DFT results

bare β-Si3N4(10-10), surface N atom (bonded to H and 2 Si; level with the adsorbate-free surface's top heavy atom) beside reacted HCl (split into Cl (on Si) and H (on N)), coverage 0.76 per nm² by r²SCAN+rVV10 (remark: other products may be lower) -> r(N-H) 1.02 Å, shortest N-Si bond distance 1.69 Å, longest N–Si bond length 1.70 Å
AlN(10-10) with one OH adsorbed at each top-layer Al site and one H at each top-layer N site, N atom (in C8H25HfN4; bonded to H, 2 C and Hf) of reacted Hf(NMe2)4 (split into C6H18HfN3 (on O) and C2H7N (with H from the slab, with no bond to the surface)), surface coverage 1.08 nm⁻² by r²SCAN+rVV10 (remark: the surface is metastable, as it has a lower form; other products may be lower) -> r(N-H) 1.02 Å, r(N-C) 1.47 Å, r(N-Hf) 2.61 Å, z coordinate relative to the highest non-hydrogen atom of the slab without adsorbate 1.9 Å
zinc-blende GaP (F-43m), N on P's site next to interstitial H, charge +1, C3v symmetry by RPBE at r²SCAN's lattice -> N–H bond length at the defect (64-site supercell, single k-point) 1.030 Å